First-principles data

PBE0-D3(BJ) predicts that the gas-phase reaction AsFCl2 → AsCl2 + F has a reactant As-F distance to the leaving group of 1.729 Å, a Wiberg-Mayer bond order to the leaving group (total) of 0.70, a relaxed force constant of the breaking bond of 413 N/m, an atoms-in-molecules (AIM) charge on the leaving ligand in the reactant of -0.68 e and an electronic dissociation energy with fragments kept at their geometries in the reactant of 432 kJ/mol.